Calculated properties

DFT-PBEsol predicts that the band of the Al-N stretch of NH2 bonded to Al (mixed with the motion of the slab's own bonds; rock of NH2 bonded to Al; 5 modes per cell) at the reacting site after the step N-H* + HfCl4 → N-HfCl3* + HCl on AlN(10-10) slab with a single H adsorbed on every top-layer N and a single NH2 on every top-layer Al (0.9 nm² cell) (remark: not checked against measurements; the product may have lower forms) has an IR intensity per cell with the field normal to the surface of 46 km/mol. LAK on r2SCAN geometries predicts that Si3Ge (P-4m2) at a substitutional Tl doping level of 1.5×10²¹/cm³ (12.5% of Ge positions) (ordered alloy, periodic array of neutral dopants, at the undoped r2SCAN lattice, no spin-orbit coupling) (remark: not checked against measurements) has an E_VBM − EF (pristine host, rigid bands, equal hole concentration) of 0.422 eV and a density of states at the Fermi energy for a rigid-band model of the pristine host with equal hole density of 6e+21 per eV per cm³. LAK on r2SCAN geometries predicts that an O atom (bonded to 1 Ga and 2 Zn; 3.25 Å from the defect) at interstitial H (charge -1; as a hydroxyl; nearest metals Zn at 2.2 Å, Zn at 2.3 Å, Zn at 2.4 Å, Zn at 2.5 Å and Zn at 2.8 Å) in amorphous Ga-Zn mixed oxide with a molar Ga-to-Zn ratio of 1:1 (remark: such values missed their lab check; a learned potential made the glass; metals trap two of the electrons; includes a lasting rearrangement of the glass) has a ¹⁷O quadrupole coupling constant (C_Q) of 3.68 MHz. rev-vdW-DF2 predicts that the reaction Mo(C6H6)2* + O* → Mo(cyclo[CCHCHCHCHCH])(C6H6)* + OH* on Mo(111) (remark: this method missed its lab check) has a barrier height from the separately adsorbed reactants of 0.87 eV. HSE06 ΔSCF on r2SCAN+rVV10 geometries gives a C atom (in a molecule with no bond to the surface; bonded to 3 H and Si; one of 3 alike) of intact adsorbed SiMe3(NMe2) on amorphous Si3N4 with 4.3 NH2 and 4.3 NH per nm² (coverage 0.86 per nm²) (remark: its lab check passed, but had no case like this; one small patch, and a learned potential made the glass; the surface is metastable, as it has a lower form) a C 1s BE (vs. E_vac of the adsorbate-free surface, one-point calibration to experiment) of 288.95 eV. ωB97M-V//ωB97X-D3(BJ) gives the gas-phase reaction Hf(MeCp)2(CH3)2 + HOSiH2OSiH2OH → Hf(OSiH2OSiH2OH)(MeCp)2(CH3) + CH4 (path: direct proton transfer from the second OH; second reactant: a molecular model of a pair of neighbouring silanols; surface modeled: silica) (remark: not checked against measurements) a ΔHTS (298 K, singlet, step 2 of 2, vs. separated reactants) of -128.5 kJ/mol. r2SCAN+rVV10 predicts that an N atom (bonded to H and 2 C, and to Ir of the surface) of intact adsorbed HNEtMe on Ir(111)-(2×2) with 0.25 ML of O in fcc sites (coverage 0.98 per nm²) has a bond length d(N-H) of 1.02 Å, a shortest N–C bond length of 1.48 Å, a longest N–C bond length of 1.50 Å, a N–Ir bond length to the surface of 2.20 Å and a height h above the top non-H atom of the adsorbate-free slab of 1.1 Å. DFT-r2SCAN predicts that Be on C's site next to interstitial H in C (Fd-3m) (charge 0, Cs symmetry, atom: the defect's H, with 1 C and 1 Be as neighbours) (remark: may depend on the cell's size and k-points) has a maximum eigenvalue of the atom's 3×3 on-site Hessian block (all other atoms frozen) of 29.7 eV/Å², a second-largest eigenvalue of the single-atom Hessian (all other atoms frozen) of 15.4 eV/Å², a self-force constant along the softest principal axis with the rest of the lattice frozen of 2.79 eV/Å² and a harmonic zero-point energy difference (H minus D) of 100 meV. DFT-HSE06 gives a substitutional P impurity at the Be site (P_Be) in alpha-BeO a lower limit of the stable charge states of -5 e. HSE06 on r2SCAN geometries predicts that Ir substituting for Si at the interstitial-type Frank partial in Si (Fd-3m) (Burgers vector 1/3⟨111⟩, line along ⟨110⟩, fault plane (111), core structure: 5/7 ring, with every atom fourfold, one defect per 15.4 Å of line) (remark: the same calculation in r2SCAN missed its lab check) has a segregation energy from the bulk (charge state +1) to the dislocation core (charge state -1), Fermi level at mid-gap, sign chosen so that positive means attraction of 1.22 eV, a dislocation binding energy of the defect with charge +1, positive if attractive of 1.01 eV, a dislocation binding energy of the defect with charge 0, positive if attractive of 1.18 eV and a dislocation binding energy of the defect with charge -1, positive if attractive of 1.60 eV. DFT-HSE06 predicts that Ca/Nb co-substituted Pca2₁ ZrO2 (Ca on 6.25% of cation sites, Nb on 12.5% of cation sites) (stress-free, one quasi-random Zr26Nb4Ca2O64 cell, single domain, axis 1 the long one and 3 along the polarization as counted from fluorite) (remark: not checked against measurements) has a d33 of -0.8 pm/V, a d31 of -8.0 pm/V, a d32 of -2.8 pm/V, a d15 of -4.6 pm/V, a d24 of 11.4 pm/V and a d33,f piezo coefficient of a clamped thin film (c-axis direction) of -3.49 pm/V. HSE06 on r2SCAN geometries predicts that the recoil ejection of GaF from the surface of GaN(10-10) with one F on each top Ga and one H on each top N (kick along the outward normal to the group GaF as a whole, which has 3 Ga-N bonds to the surface and whose Ga lies 1.60 Å below the highest atom, 0.99 nm² cell at 0 K) (remark: not checked against measurements) has an E_removal (neutral GaF to infinite separation, unrelaxed) of 6.85 eV. ωB97M-V//ωB97X-D3(BJ) predicts that the gas-phase protolysis Sb(N(CH3)2)3 + HCOOH → Sb(N(CH3)2)2(HCOO) + HN(CH3)2 has a ΔH_rxn at 298 K of -52.3 kJ/mol, a Gibbs free energy of the products relative to the reactants at 100 °C and 1 bar of -55.3 kJ/mol, a Gibbs free energy of the products relative to the reactants at 200 °C and 1 bar of -56.2 kJ/mol, a Gibbs free energy of the products relative to the reactants at 300 °C and 1 bar of -57.2 kJ/mol and a Gibbs free energy of the products relative to the reactants at 400 °C and 1 bar of -58.1 kJ/mol. RPBE//rev-vdW-DF2 gives NH3(ads) → NH2(ads) + H(ads) on Ru(10-15) with 0.6 nm⁻² of preadsorbed para-cymene (1.69 nm² cell, cymene: p-cymene) (remark: not checked against measurements; the search may have missed a lower arrangement of the layer) an energy change of the surface reaction, each species adsorbed on its own of -0.57 eV. DFT-r2SCAN predicts that a Zn atom (bonded to 4 O; 3.72 Å from the defect) at interstitial H (charge -1; as H on metal; nearest metals Zn at 2.0 Å, In at 2.0 Å, Zn at 2.0 Å, Zn at 2.3 Å and Zn at 3.1 Å) in amorphous In-Zn mixed oxide with a molar In-to-Zn ratio of 2:1 (remark: such values missed their lab check; a learned potential made the glass; it may ionize in a larger cell; usually not the lowest form at this charge) has a ⁶⁷Zn quadrupole coupling constant (C_Q) of 20.8 MHz and an EFG asymmetry parameter η of 0.77. r2SCAN+rVV10 predicts that a polar o-phase (Pca21) Hf0.5Zr0.5O2 (101) film with 16 layers of metal ions and vacuum on both sides (polar axis c, Hf and Zr in alternate planes, bare) (remark: not checked against measurements; only metastable; rough; far above the gap, so probably not the lowest triplet) has a triplet–singlet energy difference (positive when the singlet is lower) of 4.3 eV. r2SCAN on r2SCAN+rVV10 geometries gives a C atom (in C9H17N2Zr; bonded to H, 2 C and Zr; one of 5 alike) of the adsorbed product of the step O-H* + ZrCp(NMe2)3 → O-Zr(C5H5)(NMe2)2* + HNMe2 on amorphous Ta2O5 with 4.7 OH per nm² (coverage 0.79 per nm²) (remark: one small patch, and a learned potential made the glass; the surface is metastable, as it has a lower form; the product may have lower forms) a Bader atomic charge q(C) in the electronic ground state of -0.15 e, a final-state partial charge on C from Bader analysis, including the charge of the core hole of -1.24 e, a ΔN_Bader of the adsorbate (core-hole state minus ground state, overestimates charge transfer) of 0.10 and a range (max − min) of C 1s shifts over like atoms in the initial-state approximation of 0.16 eV. r2SCAN+rVV10 gives the etch step F2(g) → F (on a further Ge and a further Ge) + F (on the site's neighbour Ge), with the surface's Ge-Ge parted (the first reaction of F2 near the Si-Ge back bond of (*Ge)(*GeF)(*Si)SiF) on Si0.5Ge0.5(100)-(2×1), with one F on each dimer atom (near the site: one Ge that starts bonded to Si at 2.39, Ge at 2.44, Ge at 2.44 and Ge at 2.45 Å, 1.22 nm² cell) (remark: this method missed its lab check on barriers; another bond may react more easily; one random arrangement of the alloy) an intrinsic activation barrier (referenced to the adsorbed reactants) of 0.05 eV, a transition-state energy relative to the separated reactants of -0.24 eV, a reverse activation barrier of 4.51 eV and an overall Ea (max. rise from any state to a later state) of 0.05 eV. a mean-field microkinetic model on r2SCAN+rVV10//rev-vdW-DF2 (worse than guessing on published processes) predicts that thermal ALD of CoSi2 on Si-terminated CoSi2(111) from CoH(PF3)4, then SiH2I2 (doses: 10 Pa for 2 s then 100 Pa for 10 s, with 5 s purges) (remark: this model missed its lab check; growth from the precursor alone may be false; no growth of CoSi2; that may be false, as this functional puts deposition too far uphill) has a net Co GPC at 100 °C of 0.00 atoms/nm², a net Si GPC at 100 °C of 0.00 atoms/nm², a net Co GPC at 200 °C of 0.00 atoms/nm², a net Si GPC at 200 °C of 0.00 atoms/nm², a net Co GPC at 300 °C of 0.00 atoms/nm² and a net Si GPC at 300 °C of 0.0056 atoms/nm². r2SCAN-D4/SMD//B3LYP-D4 predicts that the aqueous cleavage of the Si-O bond of SiF3-OSi(OH)F2 (a cluster model of SiO2) by water (helped by H3PO4) (3 further explicit waters, etchant at 1 mol/L, associative path) (remark: this method missed its lab check) has a complexation free energy at 25 °C (reactant complex minus separated reactants) of -4.3 kJ/mol, a free-energy difference at 25 °C (first intermediate, an adduct, minus separated reactants) of -0.2 kJ/mol, a G_rel of the 2nd TS (H transfer, 25 °C, reference: reactants at infinite separation) of -3.1 kJ/mol, a free energy of intermediate 2 (an adduct) with respect to the isolated reactants at 25 °C of -11.3 kJ/mol, a ΔG(INT3, adduct) vs. separated reactants at 25 °C of 25.0 kJ/mol and a fourth transition-state free energy with respect to infinitely separated reactants (silicon–oxygen bond cleavage, 25 °C) of 32.3 kJ/mol. r2SCAN+rVV10//rev-vdW-DF2 gives the reaction HCl* → Cl* + H* on Ru/Si-terminated CsCl-type RuSi(110) precovered with 8.2 Cl per nm² (0.97 nm² cell) (remark: not checked against measurements; the surface itself rearranges; the layer rearranges into a higher form than its reference, and a lower one may exist; the layer rearranges into a lower form than its reference; the layer has a lower arrangement that the search missed; the search may have missed a lower arrangement of the layer) an energy change of the surface reaction, each species adsorbed on its own of 0.17 eV. DFT (LDA) predicts that Al0.67Sc0.33N (wurtzite), Mg content 4.17% and Ti content 4.17% of cation sites (stress-free, one quasi-random Al28Sc16Ti2Mg2N48 cell, lowest unconstrained path found for polarization reversal in 48 formula units) (remark: not checked against measurements) has an activation barrier for ferroelectric switching of 15.4 meV per formula unit. ωB97M-V//r2SCAN+rVV10 predicts that N-adsorbed freestanding monolayer MoSe2 (coverage 0.66 per nm², reacted: SeN (with Se from the surface, on Mo)) (remark: not checked against measurements; other products may be lower) has an energy change on reactive adsorption of the gas-phase molecule (negative if exothermic) of -2.55 eV. PBEsol ΔSCF on r2SCAN+rVV10 geometries predicts that an F atom (in F5W; bonded to W, and to Co of the surface; F-W 1.95 Å, F-surface Co 2.14 Å; one of 2 alike) of the adsorbed product of the step WF6 → WF5* + F* on bare Co(0001) (coverage 1.19 per nm²) (remark: its lab check passed, but had no case like this; the product may have lower forms) has a F 1s binding energy (referenced to the Fermi level, calibrated to one measured line) of 684.43 eV. r2SCAN+rVV10 predicts that the reaction Zn-O + H2O → Zn-OH + H-O of one molecule with one Zn-O bond in amorphous phase of ZnSnO3 (at one 2.06 Å bond picked as typical, with the attacked Zn bonded to 4 O, and the leaving O to 3 Zn and 1 Sn at angles of 86°, 109° and 118° to the bond, in the product) (remark: a learned potential made the glass; other bonds change too) has a partial charge of the attacked zinc from Bader analysis of 1.30 e, a leaving O Bader charge of -1.32 e, an AIM charge on the oxygen atom from the reactant molecule of -1.30 e and a Bader charge q(H) of the transferred atom of 0.65 e. r2SCAN+rVV10 gives an N atom (in a molecule with no bond to the surface; bonded to C and N; accepting an H bond from O) of intact adsorbed 1,2,4-triazole on α-cristobalite SiO2(101) slab terminated by 2.4 Me3SiO and 2.4 OH groups per nm² of surface (coverage 0.61 per nm²) (remark: one of several forms of this termination) a bond length d(N-C) of 1.32 Å, a d_N-N of 1.35 Å, a d(H···A) of the H-bond accepted from O of 1.72 Å and a height h above the top non-H atom of the adsorbate-free slab of -1.4 Å. r2SCAN on HSE06 geometries gives a substitutional Hf impurity at the Al site complexed with a native O interstitial (Hf_Al–O_i) in alpha-Al2O3 (R-3c) (charge 0, spin 1/2, about C1 symmetry, nucleus: Al with 6 O at 1.83 to 2.03 Å, 1.91 Å from the atom with the most spin) (remark: this charge is never the stable one; the isotropic part lacks core polarization) a ²⁷Al isotropic hyperfine coupling constant of -12.1 MHz and a b(²⁷Al) = (A∥ − A_iso)/2 of 0.77 MHz. RPBE//r2SCAN+rVV10 gives the reaction CaCl2(NH3)* + 2 H* (on O) → Ca vacancy holding 2 H + CaCl2(NH3)(g) at a top Ca atom (originally bonded to 5 O) on clean (100) surface of CaO (1.37 nm² cell) (remark: not checked against measurements; a state may be metastable) an E_des of the etch product of 2.07 eV. LDA on r2SCAN+rVV10 geometries predicts that FE Hf0.5Zr0.5O2(111) (Pca2_1) between (111)-oriented platinum plates with no voltage across them (6 cation planes thick, ordered alloy, fcc Pt strained to fit the film, abrupt single-domain model, polarization counted from cubic fluorite, with Ta in place of all the outermost cations and 1/2 O added for each outermost cation at its top interface, at the bottom electrode) (remark: the same calculation in r2SCAN+rVV10 missed its lab check; an electrode reconstructed; includes any change in the interface's bonding) has a ΔφBn on switching P from pointing toward the electrode to pointing away from it of -0.07 eV. LAK on r2SCAN geometries predicts that an In atom (bonded to 5 O at 2.06 to 2.29 Å) in amorphous In-Ga-Zn oxide (In:Ga:Zn = 1:3:2) (defect-free, quenched sample 6) (remark: such values missed their lab check, which had only other elements; a learned potential made the glass; the sign means little, as η is near 1) has a ¹¹⁵In NMR quadrupolar coupling parameter C_Q of 191 MHz. DFT-HSE06 gives a substitutional Sr impurity at the Hf site complexed with a substitutional Sr impurity at the Hf site (Sr_Hf–Sr_Hf) in HfO2 (Pca2_1) (charge 0, spin 1, about C1 symmetry, nucleus: Hf with 7 O at 2.02 to 2.27 Å, 4.01 Å from the atom with the most spin) (remark: the electron may be partly the host's own) a spin density integrated over the atom's Voronoi cell of 0.010 electrons, a p contribution to the site's PAW-sphere spin magnetisation of 0.003 electrons and an atomic d spin population ρd (PAW sphere) of 0.006 electrons. RPBE//rev-vdW-DF2 gives AlCl2I adsorbed on Al-terminated NiAl(100) (remark: the same calculation in rev-vdW-DF2 missed its lab check; some starts fell apart, so it may be short-lived) an adsorption energy E_ads (negative = bound) of -1.98 eV and a formation energy referenced to solid Al and gas-phase HCl, HI and H2 of -4.79 eV.